First-principles data

crystal	symmetry	system	functional	calculated band gap [eV]
Al2Ti	Immm	on the lattice of Al2Cu	DFT (LDA)	0.00